First-principles data

We ran r2SCAN+rVV10 on CdGa4SSb4 [No. 160] (at 300 K) and found that its force from third-order IFCs as % of that from second-order IFCs at classical thermal displacements is 18, its % of heat-carrying phonon scattering from 4ph processes is 17 and its coherence contribution to lattice thermal conductivity in percent is 1.
When Mg2Zr3Pd3 [P63/mcm] is calculated with r2SCAN meta-GGA, the plasma frequency ω_p is 2.9 eV, the RMS Fermi speed is 0.23 ×10⁶ m/s, the ω_log is 12 meV, the coupling-weighted RMS phonon energy is 14 meV, the λ⟨(ħω)²⟩ is 200 meV² and the λ-weighted median phonon energy is 14 meV.
When AgCr2S4 [No. 227] is calculated with r2SCAN meta-GGA, the shortest Cr–S distance is 2.40 Å and the shortest Ag–S distance is 2.44 Å.
When free holes in BaMgO5Y2 [No. 71] is calculated with r2SCAN+SOC, the Seebeck coefficient S at T = 300 K and doping concentration 1e+18 cm⁻³ is 750 μV/K, the Seebeck coefficient S at T = 300 K and doping concentration 1e+19 cm⁻³ is 552 μV/K, the Seebeck coefficient S at T = 300 K and doping concentration 1e+20 cm⁻³ is 354 μV/K and the Seebeck coefficient S at T = 300 K and doping concentration 1e+21 cm⁻³ is 160 μV/K.